First-principles data

At the PBEsol on HSE06 geometries level, C on Si's site next to N on C's site in 3C-SiC [F-43m] (3C polytype, charge 0, spin 1/2, about C3v symmetry, nucleus: Si with 4 C at 1.87 to 1.94 Å, 3.05 Å from the atom with the most spin, mean of 6 alike) (remark: the isotropic part lacks core polarization) shows an A_iso(²⁹Si) of -6.47 MHz and a ²⁹Si anisotropic hyperfine parameter b (with A∥ = a + 2b) of -1.55 MHz.
At the HSE06-D3(BJ)//r²SCAN+rVV10 with a ωB97M-V cluster correction level, the reaction GeH3CH3(g) → GeH2CH3* + H* (dissociative adsorption) at the two atoms of one dimer (bare Ge and bare Ge) on 2×1-reconstructed Ge(001), otherwise H-terminated (2.56 nm² cell) (remark: r2SCAN+rVV10 missed its lab check on barriers) shows an energy barrier measured from the adsorbed state of 0.81 eV, a TS energy vs. separated reactants of 0.20 eV, an energy barrier of the reverse step of 2.20 eV and an overall activation energy, largest rise from any state to a later one of 0.81 eV.